Calculations on Zn2LaAuTe4 [P2/m] with DFT-HSE06 (remark: doubtful) yield a theoretical lowest direct bandgap of 0.351 eV. With rev-vdW-DF2, we obtain for trigonal V2Hf2SSe7 [P3m1, #156] (remark: doubtful: the cell isn't fully relaxed) a magnetic moment of 0.13 μB/atom.